DFT results

We ran r2SCAN+rVV10 on polar orthorhombic (space group No. 29) Hf₀.₅Zr₀.₅O₂ with Sr on 3.12% of cation sites, compensating V_O on 1.56% and uncompensated V_O on 3.12% of O sites (fully relaxed, one Zr₁₆Hf₁₅SrO₆₁ special quasirandom structure (SQS), single-domain, x_1 along the long axis and x_3 along P, with P referenced to fluorite) and found that its clamped-ion term e33^(0) is 0.61 C m⁻², its internal-strain term of e33 is -1.92 C m⁻² and its clamped-ion elastic stiffness constant c33 is 418 GPa. When ZrO₂ (polar orthorhombic, No. 29) doped with Si and Sn on 3.12% and 3.12% of the cation sites respectively (fully relaxed, one Zr₃₀SiSnO₆₄ special quasirandom structure (SQS), single-domain, x_1 along the long axis and x_3 along P, with P referenced to fluorite) is calculated with r2SCAN+rVV10, the clamped-ion term e33^(0) is 0.60 C m⁻², the internal-strain term of e33 is -2.75 C m⁻² and the clamped-ion elastic stiffness constant c33 is 433 GPa. When wurtzite GaN with Ca on 8.33% of the cation sites and Si on 8.33% of the cation sites ((0001) film at 0% biaxial strain, one quasi-random Ga40Ca4Si4N48 cell, single domain) is calculated with r2SCAN+rVV10, the clamped-ion term e33^(0) is -0.82 C m⁻², the internal-strain term of e33 is 1.61 C m⁻² and the clamped-ion elastic stiffness constant c33 is 436 GPa. When HfO₂ (polar orthorhombic, No. 29) doped with Ca and Nb on 6.25% and 12.5% of the cation sites respectively (fully relaxed, one Hf₂₆Nb₄Ca₂O₆₄ special quasirandom structure (SQS), single-domain, x_1 along the long axis and x_3 along P, with P referenced to fluorite) is calculated with r2SCAN+rVV10 (remark: linear only in small strains), the clamped-ion term e33^(0) is 0.60 C m⁻², the internal-strain term of e33 is -2.05 C m⁻² and the clamped-ion elastic stiffness constant c33 is 448 GPa. We ran r2SCAN+rVV10 on vacancy-compensated HfO₂:La (space group Pca21, 12.5 at.% La on a cation basis, 3.12% of O sites empty, dopants filling neighboring cation planes ⊥ c in turn) (fully relaxed Hf₂₈La₄O₆₂ supercell, single-domain, x_1 along the long axis and x_3 along P, with P referenced to fluorite) (remark: the polar phase is strongly distorted) and found that its clamped-ion term e33^(0) is 0.52 C m⁻², its internal-strain term of e33 is -1.50 C m⁻² and its clamped-ion elastic stiffness constant c33 is 433 GPa. We ran r2SCAN+rVV10 on wurtzite ZnO co-doped with Na (16.7% of cation sites) and Y (16.7% of cation sites) (cell and ions relaxed to zero stress, one Zn₃₂Na₈Y₈O₄₈ SQS cell, single ferroelectric domain) (remark: functionals disagree widely) and found that its clamped-ion term e33^(0) is -0.45 C m⁻² and its internal-strain term of e33 is 2.03 C m⁻². We ran r2SCAN+rVV10 on polar orthorhombic (Pca21) ZrO2 with Sc on 6.25% of the cation sites and W on 3.12% of the cation sites (stress-free, one quasi-random Zr29Sc2WO64 cell, single domain, axis 1 the long one and 3 along the polarization as counted from fluorite) and found that its clamped-ion term e33^(0) is 0.66 C m⁻², its internal-strain term of e33 is -2.43 C m⁻² and its clamped-ion elastic stiffness constant c33 is 425 GPa. When wurtzite Al₀.₆₇Sc₀.₃₃N with Hf on 8.33% of the cation sites and C on 8.33% of the anion sites (cell and ions relaxed to zero stress, one Al₂₈Sc₁₆Hf₄C₄N₄₄ SQS cell, single ferroelectric domain) is calculated with r2SCAN+rVV10, the clamped-ion term e33^(0) is -0.46 C m⁻², the internal-strain term of e33 is 3.50 C m⁻² and the clamped-ion elastic stiffness constant c33 is 349 GPa.